amorphous indium gallium zinc oxide with an atomic ratio of In:Ga:Zn = 5:1:3, O atom (of a hydroxyl; neighbours Zn at 2.06 Å (which has 4 O), Zn at 2.09 Å (4 O), In at 2.27 Å (4 O); H at 0.987 Å; 0.99 Å from the defect) at an O vacancy holding two H (charge +2; as one H on metal and a hydroxyl; the missing O was bonded to 2 In, 1 Ga and 1 Zn; nearest metals In at 2.2 Å, Zn at 2.2 Å, In at 2.3 Å, Ga at 2.3 Å and In at 3.4 Å)
functional: LAK on r²SCAN geometries
remark: such values missed their lab check; a learned potential made the glass
quadrupole coupling C_Q of ¹⁷O: -5.11 MHz
field-gradient asymmetry η: 0.28

amorphous indium gallium zinc oxide with an atomic ratio of In:Ga:Zn = 1:4:1, O atom (bonded to 2 In and 1 Ga; 3.85 Å from the defect) at interstitial H (charge +1; as a hydroxyl; nearest metals Ga at 2.4 Å, Zn at 2.5 Å, Ga at 3.1 Å, Ga at 3.2 Å and Ga at 3.3 Å)
functional: LAK on r²SCAN geometries
remark: such values missed their lab check; a learned potential made the glass; includes a lasting rearrangement of the glass
quadrupole coupling C_Q of ¹⁷O: 4.71 MHz

amorphous indium gallium zinc oxide with an atomic ratio of In:Ga:Zn = 4:1:1, O atom (bonded to 2 In and 1 Zn; to 3 In and 2 Zn without the defect; 3.03 Å from the defect) at an O vacancy (charge +2; the missing O was bonded to 2 In and 1 Zn; nearest metals In at 2.3 Å, Zn at 2.4 Å, In at 2.6 Å, Zn at 2.9 Å and In at 3.1 Å)
functional: LAK on r²SCAN geometries
remark: such values missed their lab check; a learned potential made the glass
quadrupole coupling C_Q of ¹⁷O: -2.67 MHz

In-Zn-O in the amorphous phase (In:Zn at. ratio 1:3), O atom (bonded to 3 In and 1 Zn; 3.28 Å from the defect) at an O vacancy holding two H (charge 0; as two H on metals; the missing O was bonded to 4 Zn; nearest metals Zn at 1.7 Å, Zn at 2.0 Å, Zn at 2.5 Å, Zn at 3.1 Å and Zn at 3.4 Å)
functional: LAK on r²SCAN geometries
remark: such values missed their lab check; a learned potential made the glass; includes a lasting rearrangement of the glass
quadrupole coupling C_Q of ¹⁷O: 2.65 MHz

amorphous indium gallium zinc oxide with an atomic ratio of In:Ga:Zn = 2:3:1, O atom (bonded to 2 Ga and 2 Zn; to 1 In, 2 Ga and 1 Zn without the defect; 3.40 Å from the defect) at an O vacancy (charge 0; the missing O was bonded to 2 In, 1 Ga and 1 Zn; nearest metals In at 1.9 Å, Ga at 2.2 Å, Zn at 2.4 Å, In at 2.8 Å and Ga at 3.5 Å)
functional: DFT (r2SCAN)
remark: such values missed their lab check; a learned potential made the glass
quadrupole coupling C_Q of ¹⁷O: 3.90 MHz
field-gradient asymmetry η: 0.15

amorphous indium gallium zinc oxide with an atomic ratio of In:Ga:Zn = 3:1:1, O atom (of a hydroxyl; neighbours In at 2.10 Å (which has 5 O), Zn at 2.24 Å (4 O), In at 2.28 Å (6 O); H at 0.975 Å; 0.97 Å from the defect) at interstitial H (charge -1; as a hydroxyl; nearest metals Ga at 2.5 Å, In at 2.6 Å, In at 2.7 Å, Zn at 2.8 Å and In at 2.8 Å)
functional: HSE06 on r²SCAN geometries
remark: such values missed their lab check; a learned potential made the glass; it may ionize in a larger cell; metals trap two of the electrons, and in HSE06 such forms are almost never as stable as charge +1
quadrupole coupling C_Q of ¹⁷O: -5.54 MHz
field-gradient asymmetry η: 0.15

amorphous In-Ga-Zn oxide (In:Ga:Zn = 1:3:2), O atom (bonded to 2 In, 1 Ga and 1 Zn; 2.79 Å from the defect) at an O vacancy holding one H (charge +1; as H on metal; the missing O was bonded to 2 In, 1 Ga and 1 Zn; nearest metals In at 2.0 Å, Zn at 2.1 Å, In at 2.4 Å, Ga at 3.0 Å and Ga at 3.3 Å)
functional: LAK on r²SCAN geometries
remark: such values missed their lab check; a learned potential made the glass
quadrupole coupling C_Q of ¹⁷O: 3.16 MHz

amorphous indium gallium zinc oxide with an atomic ratio of In:Ga:Zn = 3:2:1, O atom (bonded to 2 In and 1 Ga at 1.91 to 2.09 Å), defect-free, quenched sample 6
functional: r²SCAN with semicore states
remark: such values missed their lab check; a learned potential made the glass
quadrupole coupling C_Q of ¹⁷O: 5.72 MHz